Calculated properties

Task: estimate the r2SCAN+rVV10 result for the reaction SnH2* → SnH* + H* (decomposition of an adsorbed fragment; the group's H moves to a surface Si atom that is two bonds from its site) bridging the two atoms of one dimer (Si and Si) on clean Si(001)-(2×1) apart from the reaction site (2.36 nm² surface cell).
Answer: zero-point correction to the activation barrier -0.08 eV

Q: What does r2SCAN+rVV10 give for the etch step (*O)SiF3 + CHF3(g) → *OCHF2 + SiF4(g) (CHF3 breaking the last Si-O back bond; once the site has reacted with 2 HF) on α-cristobalite SiO₂ cut along the (101) plane and hydroxylated to 4.9 Q³ Si–OH groups per nm² (1.63 nm² surface cell)?
A: The zero-point correction to the activation barrier (from the adsorbed state) is -0.06 eV, the zero-point correction to the transition-state energy (relative to the separated reactants) is -0.04 eV, the zero-point correction to the adsorption energy before reaction is 0.02 eV and the zero-point correction to the reaction energy (from the separated reactants to the separated products) is 0.00 eV.